First-principles data

Compound; Symmetry; Method; Remark; Energy of mixing from Ba2SrMn2O8 and Ba2SrRe2O8 in the R-3m structure [meV/atom]
Ba2SrMnReO8; R3m; PET-OMat-S (machine-learned potential); doubtful: the cell and its end members may not have kept one structure; -55.07